Computed values

Task: estimate the DFT (r2SCAN) result for Fe₅Co₂Pd₅ [#123].
Answer: crystallographic density Dx 9.73 g/cm^3, formation energy ΔEcp relative to the most competing phases 43 meV/atom, cohesive energy (E_coh) 4.58 eV per atom and DOS at EF 0.51 per eV per atom

Q: What does DFT (r2SCAN) give for RhSiAsP [#4]?
A: The crystallographic density Dx is 5.86 g/cm^3, the formation energy ΔEcp relative to the most competing phases is 48 meV/atom and the cohesive energy (E_coh) is 4.62 eV per atom.

Task: estimate the r2SCAN+rVV10 result for Ag₂MgSn₂Cl₈ [#2].
Answer: bulk modulus B 26 GPa

Q: What does RPA, on RPBE's structures give for the (001) surface of Mn3Pt4Al [I4/mmm] (sites: 1)?
A: The RPA adsorption energy of H is -0.43 eV.

Task: estimate the r2SCAN+rVV10 result for the (101) surface of Cs2Ge2SiO7 [Pmn21].
Answer: γ_surf 0.79 J/m²

Q: What does DFT (r2SCAN) give for Tl4Sr5O7 [P21/m]?
A: The magnetization M is 0.00 μB per atom.

Q: What does DFT (r2SCAN) give for Mg₉PdSi₁₀P₂₀ [#82]?
A: The mean atomic volume is 20.6 A^3/atom.

Q: What does r2SCAN+rVV10 give for Cu₃VTe₄ (copper vanadium telluride) [#156]?
A: The E_form is -0.15 eV per atom.

Task: estimate the the study of doping limits (r2SCAN, against HSE06's band edges) result for Cu3PS4 [Pmn21].
Answer: p-type pinning level E_pin − E_VBM -1.17 eV and n-type pinning energy below the CBM 1.11 eV

Task: estimate the r2SCAN+rVV10 result for the Rb₂LiAlAs₂(0 1 0) surface [#72].
Answer: ionization potential (semilocal DFT) 1.71 eV and depth of the conduction band minimum below the vacuum level in semilocal DFT -0.50 eV

Task: estimate the r2SCAN+rVV10 result for Mg₉Zn₃As₄Te₆ [#156].
Answer: E_form -0.78 eV per atom

Task: estimate the DFT (r2SCAN) result for HfTa2C3 [C2/m].
Answer: bulk modulus B 309 GPa

Task: estimate the the study of adsorption in BEEF-vdW (on RPBE's structures) result for the Pd₇Sc₂Nb₁₂Mo₈Se₈S₃₂(0001) surface [#160].
Answer: BEEF-vdW ensemble uncertainty in the O adsorption energy 0.06 eV, BEEF-vdW ensemble spread in ΔE_ads(OOH) 0.30 eV and standard deviation of E_ads(O) − E_ads(OOH) over the BEEF-vdW ensemble 0.25 eV

Task: estimate the r2SCAN+rVV10 result for BiMgSbO₆ [#150].
Answer: bulk modulus B 159 GPa

Q: What does hybrid DFT (HSE06) give for KLiO [P63/mmc]?
A: The E_form is -1.34 eV per atom.

Q: What does DFT (r2SCAN) give for Be2SiO4 [I-42d]?
A: The crystallographic density Dx is 3.22 g/cm^3, the formation energy ΔEcp relative to the most competing phases is 75 meV/atom and the cohesive energy (E_coh) is 6.31 eV per atom.
Experimentally, Be2SiO4 (phenacite, R-3) has a density of 3 g/cm³.

Q: What does hybrid DFT (HSE06) give for K3Zn2(OH)2F5 [C2]?
A: The calculated bandgap energy is 5.86 eV.

Q: What does DFT (r2SCAN) give for the MgTi₈O₆(1 0 2) surface [#10]?
A: The γ_surf is 1.44 J/m².

Task: estimate the GW (G₀W₀@r2SCAN) result for KSc3In2Se6 [C2/m] (start: r²SCAN).
Answer: calculated bandgap energy 1.49 eV

Q: What does PET-MAD give for the YMo₄Ge₂(1 1 0) surface [#58]?
A: The ΔE_ads of undissociated N₂ (relaxed and computed with an ML potential) is -1.15 eV.

Q: What does DFT (r2SCAN) give for Ta₂Ga₂N [#194]?
A: The crystallographic density Dx is 11.66 g/cm^3, the formation energy ΔEcp relative to the most competing phases is 128 meV/atom, the cohesive energy (E_coh) is 5.84 eV per atom and the DOS at EF is 0.24 per eV per atom.

Task: estimate the DFT (r2SCAN) result for Mg₄ZrS₅ [#194].
Answer: crystallographic density Dx 3.29 g/cm^3, formation energy ΔEcp relative to the most competing phases 35 meV/atom and cohesive energy (E_coh) 4.41 eV per atom

Q: What does r2SCAN+rVV10 give for Zr₃Ti₃W₄Se₉S₁₁ [#143]?
A: The E_form is -1.23 eV per atom.

Task: estimate the r2SCAN+rVV10 result for the CsXe₃₄I(213̄0) surface [#187].
Answer: γ_surf 0.08 J/m²

Q: What does DFT (r2SCAN) give for the Mg₂Pt₄Ge(0 0 1) surface [#123]?
A: The γ_surf is 1.10 J/m².

Task: estimate the r2SCAN+rVV10 result for the IrSiTe(1 1 0) surface [#15].
Answer: γ_surf 1.21 J/m²

Q: What does DFT (r2SCAN) give for Ca2Gd3Si3O13 [P63/m] (remark: the magnetic order is undecided)?
A: The maximum magnetic moment on an individual atom is 6.86 μ_B, the magnetization is 0.35 T and the energetic preference for ferromagnetism over the lowest-lying alternative ordering is -7 meV per magnetic atom.

Task: estimate the r2SCANh result for Y₁₁MnGa₂₀O₄₈ [#5].
Answer: mean atomic volume 11.4 A^3/atom

Q: What does r2SCAN+rVV10 give for CrB6O12 [R-3]?
A: The bulk modulus B is 28 GPa.

Q: What does r2SCAN+rVV10 for the defects, against the other code's G0W0 band edges give for Sn2O3 [R-3] (remark: relaxed again to a c axis 10% shorter than its try's)?
A: The p-type doping limit above the G0W0 VBM is 1.16 eV.

Task: estimate the DFT (r2SCAN) result for ZrMo₇N₈ [#156].
Answer: magnetization M 0.00 μB per atom

Task: estimate the r2SCAN+U result for Y₁₁W₁₂SiO₄₈ [#1] (remark: the magnetic order is undecided).
Answer: maximum magnetic moment on an individual atom 0.81 μ_B, magnetization 0.16 T and energetic preference for ferromagnetism over the lowest-lying alternative ordering 0.0 meV per magnetic atom